First-principles data

| formula | system | method | remark | result |
|---|---|---|---|---|
| germanium vacancy close to the Ge(001)/Al2O3 interface | 0.6 Å into the Ge from interface 1, the upper (001) face of Ge against Al2O3, at a site bonded to 2 Ge + 2 O | r2SCAN meta-GGA | one site in one model; includes a wider rearrangement of the stack; the carrier is trapped on other atoms nearby; its rebonding leaves an atom further out short of a bond; not converged with the cell's size; the same calculation in HSE06 missed its lab check | U_eff (q = -1) 0.32 eV |
| As vacancy near the pseudomorphic Al0.25Ga0.75As/GaAs(001) interface | 2.1 Å into the Al0.25Ga0.75As from interface 1, at a site bonded to 1 Al + 3 Ga | HISS | one site in one model; not converged with the cell's size; the same calculation in HSE06 missed its lab check | U_eff (q = 0) -0.08 eV; U_eff (q = -1) 0.55 eV; U_eff (q = -2) -0.13 eV |
| interstitial O2 molecule in amorphous In-Ga-Zn oxide (In:Ga:Zn = 5:1:3) | mean over sites beside voids | r2SCAN meta-GGA | a learned potential made the glass; not checked against measurements, and a related check on crystals missed | effective electron correlation energy (U) 0.40 eV |
| interstitial H near the interface of nitrided SiO2 on Si0.75Ge0.25(110) strained to Si | 9.5 Å into the Si0.75Ge0.25 from interface 1, bonded to 2 Si at charge +1, bonded to 1 Si at charge -1 | TASK | one site in one model; the same calculation in HSE06 missed its lab check | U_eff (q = 0) -0.29 eV |
| an interstitial O2 molecule in amorphous In-Ga oxide (In:Ga = 3:1) | mean over sites beside voids | DD-PBE0 | a learned potential made the glass; not checked against measurements, and a related check on crystals missed | effective electron correlation energy (U) 0.33 eV |
| an O vacancy near the interface of amorphous Al2O3 on amorphous SiO2 | 3.2 Å into the amorphous Al2O3 from interface 2, at a site bonded to 3 Al | HSE06 hybrid DFT | one site in one model; not converged with the cell's size; an unsure charge correction; a lower structure may be missing; this method missed its lab check | U_eff (q = +1) -0.98 eV |
| vacancy on the Ga site near the interface of Al2SiO5 and GaN (0001) | 3.5 Å into the GaN from interface 1, the Ga face, (0001), of GaN against Al2SiO5, at a site bonded to 4 N | HSE06 hybrid DFT | one site in one model; includes a wider rearrangement of the stack; this method missed its lab check | U_eff (q = 0) -0.78 eV |
| Zn substituting for Hf near the a-HfO2/a-In3GaZn2O8 interface | 1.7 Å into the amorphous HfO2 from interface 2, at a site bonded to 6 O | HSE06 hybrid DFT | one site in one model; involves a charge at which the stack's own anions bond to each other; not converged with the cell's size; this method missed its lab check | U_eff (q = +1) -0.94 eV; U_eff (q = -1) -0.61 eV |